Compound  Space group  Case  Theory  Remark  Result
V_O near the a-SiO₂/β-Ga₂O₃(2̄01) interface  -  site 6.1 Å inside β-Ga₂O₃, measured from interface 2, coordinated by 4 Ga  r2SCAN meta-GGA  one site in one model; not converged with the cell's size; an unsure charge correction; the same calculation in HSE06 missed its lab check  Hubbard U of the defect level, U_eff, with q = +1 as the middle charge state -0.85 eV
amorphous SiO₂ with a monoclinic HfO₂(001) overlayer  -  O atom (bonded to 3 Si at 1.73 to 1.89 Å; 5.3 Å from the defect's centre; 2.9 Å into the amorphous SiO2 from the interface) at an O vacancy (charge +2; 3.4 Å into the amorphous SiO2 from the interface) in a stack  r2SCAN ΔSCF on HSE06 geometries  atoms' shifts narrowly missed their lab check; one small model of the interface; atoms move off their sites; includes this model's interface dipole  O 1s core-level shift (CLS) referenced to the mean binding energy within the m-HfO₂ in the absence of the defect 4.37 eV
pristine p(2×2)-reconstructed Ge(100) with buckled dimers  -  N atom (in C6H18N3Sn; bonded to 2 C and Sn, and to Ge of the surface; one of 2 alike) of reacted Sn(NMe2)4 (split into C6H18N3Sn (on Ge) and C2H6N (on Ge)), adsorbed at an areal density of 0.78/nm²  r2SCAN ΔSCF on r2SCAN+rVV10 geometries  its lab check passed, but had no case like this; other products may be lower  N 1s binding energy (referenced to the vacuum level of the adsorbate-free surface, calibrated to one measured line) 403.61 eV
bare, unpassivated (001) surface of the monoclinic polymorph of HfO₂  -  surface Hf atom (bonded to 6 O, and to N of the adsorbate; 1.0 Å below the adsorbate-free surface's top heavy atom) beside intact adsorbed N2H4, adsorbed at an areal density of 0.95/nm²  r2SCAN on r2SCAN+rVV10 geometries  the surface is metastable, as it has a lower form  Bader charge on Hf in the ground state 2.61 e; Bader charge of Hf with the core hole (hole charge included) 2.73 e
HCOOH(ads) → COOH(ads) + H(ads) on Ir(111) with 1.9 nm⁻² of preadsorbed hexafluoroacetylacetonate  -  1.61 nm² cell, hfac: hexafluoroacetylacetonate  harmonic transition-state theory on optB88-vdW//rev-vdW-DF2  the same calculation in rev-vdW-DF2 missed its lab check on clean surfaces' barriers; any barrier to entering the layer is left out  log10 γ (reaction probability per gas-phase collision with the surface, no blocking by the layer, 300 °C) -3.7
OH-terminated α-cristobalite SiO₂(101) with 4.9 single Si-OH groups per nm²  -  band of the O-H stretch of weakly hydrogen-bonded OH bonded to Si (2 modes per cell) at the reacting site after the step O-SiMe3* + ZrCl4 → O-ZrCl3* + SiMe3Cl (earlier: SiMe3(NMe2) binds at O-H and loses NMe2 as HNMe2), cell area 1.6 nm²  DFT (PBEsol)  the product may have lower forms  avg. bond length (stretching bonds) 0.978 Å
hydroxylated α-Al₂O₃(0001) surface bearing 15.3 bridging OH per nm²  -  reaction O-H* + Pt(acac)2 → O-Pt(acac)* + Hacac (first ligand exchange), 1.37 nm² supercell  RPBE//r2SCAN+rVV10  r2SCAN+rVV10 missed its lab check on barriers  E_act (adsorbed reactants → TS) 1.81 eV; E_TS relative to the separated reactants 2.56 eV; reverse activation energy from an intermediate 0.71 eV; overall barrier E_b (biggest climb from any state to a downstream state, up to and including desorption) 2.56 eV
the gas-phase silylation Ir(EtCp)(CO)2 + SiH4 → Ir(SiH3)(CO)2 + EtCpH  -  EtCpH: 1-ethylcyclopentadiene  PBE0-D3(BJ)//ωB97X-D3(BJ)  not checked against measurements  enthalpy of the singlet transition state for step 1 of 2 relative to the separated reactants at 298 K 106.0 kJ/mol
β-trisilicon tetranitride  P6₃/m  Mg_Si–Hᵢ center, lowest-energy configuration for each charge state  DD-r2SCAN  not checked against measurements  lowest principal value of the elastic dipole tensor for q = -1, E_F = E_VBM (positive = expansive) 12.5 eV; middle eigenvalue of the elastic dipole tensor, charge state -1, E_F at the valence band maximum (positive for lattice expansion) 19.7 eV; P_1 in the -1 charge state for E_F = E_v (elastic dipole principal values ordered P_1 ≥ P_2 ≥ P_3, positive for dilatation of the crystal) 21.8 eV
gallium mononitride  -  Be_Ga–V_Ga center, charge -1, spin 3/2, about C1 symmetry, nucleus: Ga with 4 N at 1.93 to 1.97 Å, 1.93 Å from the atom with the most spin  PBEsol on HSE06 geometries  -  ⁶⁹Ga quadrupolar coupling constant C_Q -10.9 MHz; Voronoi spin population of the atom 0.001 electrons
diamond cubic Si  Fd-3m  Sn on Si's site next to interstitial Cu, charge 0, spin 1/2, about C2v symmetry, nucleus: Si with 3 Si at 2.34 to 2.37 Å, 1 Cu at 2.44 Å and 1 Sn at 2.59 Å, 2.44 Å from the atom with the most spin, mean of 2 alike  HSE06 hybrid DFT  probably depends on the cell's size  Voronoi spin population of the atom 0.013 electrons; s contribution to the site's PAW-sphere spin magnetisation 0.003 electrons; p contribution to the site's PAW-sphere spin magnetisation -0.001 electrons; d-projected spin magnetization within the atom's PAW sphere 0.003 electrons
HfB2  P6/mmm  N trapped at a vacancy of Hf, N next to 2 B  r2SCAN meta-GGA  -  minimum N-B distance 1.53 Å; off-centre distance of nitrogen from the closest ideal hafnium site (vacated) 1.30 Å
TS of the ligand exchange Co(CH₂CHCH₂)(CO)₃(g) + SiCl₄(g) → CoCl(CO)₃(g) + SiCl₃CH₂CHCH₂(g)  -  reaction path with spin multiplicity 3, step 1 of 2  ωB97X-D3(BJ)  -  distance between the Si and C atoms that become bonded in the reaction 2.62 Å; silicon-carbon bond order from Mayer analysis for the bond that the reaction forms 0.33
zincblende SiGe  F4̄3m  point defect S_Si, an ordered alloy, charge +1, spin 1/2, about Td symmetry, nucleus: Ge with 4 Si at 2.39 to 2.40 Å, 3.93 Å from the atom with the most spin, mean of 12 alike  PBEsol on HSE06 geometries  -  Voronoi spin population of the atom 0.002 electrons
reaction Hf(N(CH3)2)4(NH3)* → Hf(N(CH3)2)3(NH3)* + N(CH3)2* on Hf/N-terminated HfN(100)  -  -  rev-vdW-DF2  this method missed its lab check  activation energy from the adsorbed reactant 0.71 eV
SiO₂ on (001) silicon under 1.5% in-plane biaxial compression  -  O atom (bonded to 2 Si at 1.63 to 1.72 Å with an angle of 135°; 2.9 Å from the defect's centre; 0.5 Å into the Si from the interface) at a Si vacancy (charge -2; 2.1 Å into the Si from the interface) in a stack  PBEsol ΔSCF on HSE06 geometries  atoms' shifts narrowly missed their lab check; one small model of the interface  O 1s core-level shift relative to the same atom in the defect-free structure -1.26 eV; O 1s core-level shift in the initial-state approximation, with respect to the same atom in the absence of the defect -0.99 eV; screening part of the defect-induced O 1s core-level shift (same atom, with vs. without the defect) -0.27 eV